Calculations on ordered Cd<sub>0.5</sub>Zn<sub>0.5</sub>Cl<sub>2</sub> (space group C2/m) with PBE+D3(BJ) yield an average volume per atom of 23 A^3/atom.

With GGA-PBE, we obtain for AgNiAl<sub>2</sub> intermetallic (space group P-6m2) a calculated density of 6.199 g/cm3, a mean nearest-neighbour (NN) spacing of 2.555 Å, a unit-cell parameter a of 2.884 Å, a unit cell dimension c of 8.202 Å and an avg. NN distance at the Ni site (12 neighbors) of 2.674 Å.

Calculations on the palladium nickel silicide PdNi<sub>7</sub>Si<sub>8</sub> (space group Cm) (-3% biaxial strain parallel to (001), zero out-of-plane strain) with MACE-MPA-0 (machine-learned potential) yield an E(ε) − E(0) of 29.23 meV/atom and an average in-plane stress (σ<sub>xx</sub> + σ<sub>yy</sub>)/2 (tensile > 0) of -13.72 GPa.

With LDA, we obtain for CaZnSSe (space group P3m1) an E<sub>form</sub> of -1.2 eV per atom.